Calculated properties

a-SiO2 with a surface OH coverage of 4.1 per nm², reaction O-[C4H12NSi]* + Ru(EtCp)2 → O-Ru(EtCp)* + [C4H12NSi]EtCp (Ru(EtCp)2 = bis(ethylcyclopentadienyl)ruthenium) at a full inhibitor layer of bis(dimethylamino)dimethylsilane (bound by SiMe2(NMe2)2 + H* → SiC4H12N* + C2H7N; 2.1 per nm²), less one molecule per cell,, slab cell with a surface area of 1.45 nm² | r2SCAN+rVV10 (remark: an unconfirmed saddle; one patch of a glass that a learned potential made; the reference layer relaxed to a lower form; the slab has a lower form) | Bader charge of the reacting O atom at the transition state -1.63 e | Bader charge of the reacting Si atom at the transition state 2.99 e | Bader charge of the reacting Ru atom at the transition state 0.76 e | Bader charge of the reacting C atom at the transition state -0.46 e
chlorinated (-111) face of monoclinic-phase HfO2 with 2.3 singly coordinated and 6.9 bridging Cl ligands per nm², reaction Cl* + BuSH → SBu* + HCl (BuSH = butanethiol), 1.31 nm² periodic slab, gas held at 10 Pa | transition-state theory on ωB97M-V//r2SCAN+rVV10 (remark: r2SCAN+rVV10 missed its lab check on sticking probabilities; includes the strain of a crowded layer) | log10 of the net rate per site in s⁻¹, ignoring competing reactions (150 °C) -17.7 | log10 of the net rate per site in s⁻¹, ignoring competing reactions (250 °C) -14.6 | log10 of the net rate per site in s⁻¹, ignoring competing reactions (350 °C) -12.5 | log10 of the net rate per site in s⁻¹, ignoring competing reactions (450 °C) -11.0
a free-standing (001) film of 3 cation layers cut from θ (C2/m) Al2O3, indexed on a 11.8 × 2.9 × 5.6 Å cell, bare | r2SCAN+rVV10 (remark: not checked against measurements) | mean bond length in cation layer 1 (counted from the face with the higher vacuum level) 1.778 Å | mean bond length in cation layer 2 (counted from the face with the higher vacuum level) 1.831 Å | mean bond length in cation layer 3 (counted from the face with the higher vacuum level) 1.850 Å
the gas-phase dissociative ionization e⁻ + TiFCl3 → TiCl3 + F⁺ + 2 e⁻ | B2GP-PLYP-D3(BJ)//ωB97X-D3(BJ) (remark: not checked against measurements) | thermochemical threshold energy at 0 K 22.91 eV
half-Heusler MgCuSb (F-43m), r2SCAN structure | r2SCAN + Boltzmann transport with a constant relaxation time (remark: this method missed its lab check on Hall coefficients for a constant mean free path) | ordinary weak-field Hall coefficient at 295 K (negative if electron-like) 12.4 ×10⁻¹⁰ m³/C
the reaction RhH* + H* → Rh* + H2* on Rh(111) | harmonic transition-state theory on r2SCAN+rVV10//rev-vdW-DF2 (remark: the same calculation in rev-vdW-DF2 missed its lab check on barriers; the slab's lower magnetic state isn't used) | log10 of the forward rate constant in s⁻¹ (200 °C, per site at unit coverages) 6.3 | log10 of the forward rate constant in s⁻¹ (300 °C, per site at unit coverages) 7.7 | log10 of the forward rate constant in s⁻¹ (400 °C, per site at unit coverages) 8.7 | log10 of the backward rate constant in s⁻¹ (300 °C, per site at unit coverages) 12.8
cubic rocksalt (B1) AlN with 33.3% chromium substitution on the cation sublattice, zero stress, one Al32Cr16N48 special quasirandom structure (SQS) | DFT (LDA) (remark: the same calculation in r2SCAN+rVV10 missed its lab check; a structure has almost no gap, so the k-mesh may be too coarse; a structure wasn't relaxed in its final electronic state; an electronic state is unsure; sensitive to the k-mesh or electronic state) | energy relative to the wurtzite phase -207.2 meV per formula unit
anatase cell of 16 TiO2 units in which gallium replaces 2 of the titanium atoms and 1 oxygen atom is missing, lowest-energy configuration found, relaxed to zero stress, space group P2/m | DFT-PBEsol (remark: not checked against measurements) | lowest zone-center optical phonon (47-atom cell, no LO-TO splitting) 46 cm-1 | highest zone-center optical phonon (47-atom cell, no LO-TO splitting) 940 cm-1
gas-phase reaction SiCl(CH3)3 + Si(OH)(NH2)3 → Si(CH3)3(OSi(NH2)3) + HCl, second reactant: a molecular model of a silanol on nitride; surface modeled: silicon nitride | CCSD(T)//ωB97X-D3(BJ) (remark: not checked against measurements) | reaction enthalpy at 298 K -17.1 kJ/mol
adsorbate-free wurtzite-type ZnO(10-10), etch step HF(g) → F (on 1 Zn) + H (on 1 O) (HF splitting its H-F bond, starting over Zn and O), 1.34 nm² slab model | HSE06-D3(BJ)//r2SCAN+rVV10 | calculated gap of the thin slab with its surface states (before the step) 2.51 eV | highest occupied level of the slab (before the step, relative to vacuum) -6.72 eV | lowest unoccupied level of the slab (before the step, relative to vacuum) -4.21 eV | calculated gap of the thin slab with its surface states (with the products adsorbed) 2.53 eV
gaseous MoSF3⁻, triplet, anion of: trifluorosulfidomolybdenum | ωB97X-D3(BJ) | lowest Hirshfeld spin population on one F atom 0.08 | highest Hirshfeld spin population on one F atom 0.09
amorphous InGaZnO4 of low density (4.75 g/cm³), O atom (neighbours Ga at 1.82 Å (which has 4 O), In at 2.10 Å (5 O), In at 2.13 Å (6 O)), defect-free, quenched sample 2, 1 eV broadening, energy scale calibrated to ZnO's measured peak | r2SCAN with half a core hole (remark: not checked against measurements; a learned potential made the glass) | peak cross-section of the O K-edge absorption (the only peak) 1.08 Mb
amorphous In-Ga-Zn oxide (In:Ga:Zn = 1:3:2), Zn atom (bonded to 5 O; to 4 O without the defect; 3.62 Å from the defect) at an O vacancy holding one H (charge -1; as H on metal; the missing O was bonded to 3 Ga and 1 Zn; nearest metals Ga at 2.0 Å, Ga at 2.2 Å, Ga at 2.4 Å, Zn at 2.4 Å and Ga at 3.0 Å) | LAK on r2SCAN geometries (remark: such values missed their lab check; a learned potential made the glass; it may ionize in a larger cell; metals trap two of the electrons, and in HSE06 such forms are almost never as stable as charge +1; includes a lasting rearrangement of the glass) | quadrupole coupling C_Q of ⁶⁷Zn -22.8 MHz
clean GaAs(001)-β2(2×4), reaction AsH3(g) → AsH2* + H* (dissociative adsorption; AsH2 goes to the Ga atom and H to the As atom) at a threefold atom at the trench's edge and the dimer atom that it bears (bare Ga and bare As), 2.55 nm² cell | r2SCAN+rVV10 | As-Ga distance at the transition state (a bond that the reaction forms) 2.49 Å | H-As distance at the transition state (a bond that the reaction forms) 1.86 Å | As-H distance at the transition state (a bond that the reaction breaks) 1.79 Å | lower bound on the transition state's imaginary frequency 853 cm-1
the reaction AlH3(N(CH3)3)* → AlH2(N(CH3)3)* + H* on Al/Ni-terminated NiAl(110) precovered with 12.8 Al per nm², 0.94 nm² cell | harmonic transition-state theory on r2SCAN+rVV10//rev-vdW-DF2 (remark: the same calculation in rev-vdW-DF2 missed its lab check on clean surfaces' barriers; may be too fast, as any rise to the separated fragments isn't counted) | log10 of the forward rate constant in s⁻¹ (200 °C) 12.5 | log10 of the forward rate constant in s⁻¹ (300 °C) 12.6 | log10 of the forward rate constant in s⁻¹ (400 °C) 12.7 | log10 of the reaction probability per collision from the gas (300 °C) 0.0
NTa (P-6m2, No. 187), structure type WC, tensile axis ∥ [10-10], other σij = 0 | DFT (r2SCAN) | distance between the Ta-N neighbours that the load stretches most (at 12.5% tensile strain) 2.397 Å | distance between the Ta-N neighbours that the load stretches most (at 15% tensile strain) 2.446 Å | distance between the Ta-N neighbours that the load stretches most (at 17.5% tensile strain) 2.504 Å | distance between the Ta-N neighbours that the load stretches most (at 20% tensile strain) 2.580 Å | distance between the Ta-N neighbours that the load stretches most (at 22.5% tensile strain) 2.657 Å
non-crystalline In–Ga–Zn oxide with [In]:[Ga]:[Zn] = 1:2:1, O atom (neighbours Ga at 1.93 Å (which has 4 O), Ga at 2.09 Å (6 O), In at 2.14 Å (6 O), In at 2.33 Å (6 O)), defect-free quenched configuration #3, spectral broadening 1 eV, measured ZnO peak used as the energy calibration standard | r2SCAN with a full core hole (remark: such values missed their lab check; a learned potential made the glass) | onset of the O K-edge absorption (where the cross-section reaches 0.25 Mb) 532.25 eV | centroid of the O K-edge absorption (over 528 to 548 eV) 538.46 eV | peak energy of the O K-edge absorption (1st of 2 peaks) 534.4 eV | peak energy of the O K-edge absorption (2nd of 2 peaks) 539.7 eV
step in which adsorbed CH3C(C)C(CH2)O and adsorbed O react to give adsorbed CH3C(C)C(CH)O and adsorbed OH on Ru(0001) | harmonic transition-state theory on RPBE//rev-vdW-DF2 | log10 of the forward rate constant in s⁻¹ (200 °C, per site at unit coverages) -5.5 | log10 of the forward rate constant in s⁻¹ (300 °C, per site at unit coverages) -2.2 | log10 of the forward rate constant in s⁻¹ (400 °C, per site at unit coverages) 0.1 | log10 of the backward rate constant in s⁻¹ (300 °C, per site at unit coverages) 0.8
TS2 for Ge–O bond cleavage in GeF3-OGe(OH)3 (GeO2 cluster model) by aqueous HF2⁻, 3 further explicit waters, etchant at 1 mol/L, associative path; at this point: Ge-O forms | B3LYP-D4/C-PCM | Ge-O distance (bond to the leaving group) 1.799 Å | magnitude of the imaginary frequency 72 cm-1 | Ge-O distance (forming bond) 3.204 Å | angle between the forming bond and the bond to the leaving group 72 degrees
clean C54-TiSi2(001), reaction MoF6 → MoF5* + F* (with further changes of bonds), 1.57 nm² periodic slab, gas held at 10 Pa | transition-state theory on rev-vdW-DF2//r2SCAN+rVV10 (remark: this method missed its lab check on sticking probabilities; a lower, reacted state exists; an upper limit; includes a rearrangement of the surface; no saddle was found; other bonds change too; the adsorbed molecule has a nearly broken bond; the slab has a lower form) | log10 of the net rate per site in s⁻¹, ignoring competing reactions (150 °C) 4.2 | log10 of the net rate per site in s⁻¹, ignoring competing reactions (250 °C) 4.2 | log10 of the net rate per site in s⁻¹, ignoring competing reactions (350 °C) 4.2 | log10 of the net rate per site in s⁻¹, ignoring competing reactions (450 °C) 4.1
P42/nmc-phase HfO2 whose cation sites are 12.5% Gd and whose O sites are 3.12% vacant, the vacancies compensating the dopant, zero stress, one Hf28Gd4O62 special quasirandom structure (SQS) | HSE06 on r2SCAN+rVV10 geometries (remark: the same calculation in r2SCAN+rVV10 missed its lab check; the tetragonal cell is distorted, and is tetragonal only on average) | energy relative to the polar Pca21 phase -13.0 meV per formula unit
gas-phase protolysis Mo(CH2CHCH2)Cp(CO)2 + HCl → Mo(CH2CHCH2)Cl(CO)2 + CpH | r2SCAN-D4//ωB97X-D3(BJ) (remark: the same calculation in ωB97M-V missed its lab check on activation energies) | activation enthalpy at 298 K (from separated reactants, singlet path) 105.9 kJ/mol
BCl3/fluorinated β-Ga2O3(010) (F_t 2.9 nm⁻², F_br 8.7 nm⁻²), intact molecule, surface coverage 0.73 nm^-2 | RPBE-D3//r2SCAN+rVV10 (remark: not checked against measurements; the surface is metastable, as it has a lower form) | adsorption energy (negative if bound) -0.92 eV
surface reaction CNH2_ads → NH2_ads + C_ads at the Hf/N-terminated (100) surface of HfN | RPBE//rev-vdW-DF2 (remark: the program warned about an electronic state) | activation barrier from the adsorbed reactant 0.48 eV